DFT results

Calculations on the tetragonal polymorph of ZrO2 (P42/nmc) (in-plane cell vectors of the polar phase's (111) plane scaled by +2% biaxial strain, own orientation of lowest energy) with r2SCAN+rVV10 yield a mean Born charge of zirconium of 5.41 e and a mean Born charge of oxygen of -2.70 e.
Calculations on wurtzite Al0.75Sc0.25N with Mg on 2.08% of the cation sites and Zr on 2.08% of the cation sites (stress-free, one quasi-random Al34Sc12ZrMgN48 cell) with r2SCAN+rVV10 yield a mean Z*⊥(Zr), perpendicular to c of 4.01 e, a mean transverse (Born) effective charge Z*T of Zr for displacement and polarization along c of 4.37 e, a mean Z*⊥(N), perpendicular to c of -2.72 e and a mean transverse (Born) effective charge Z*T of N for displacement and polarization along c of -2.88 e.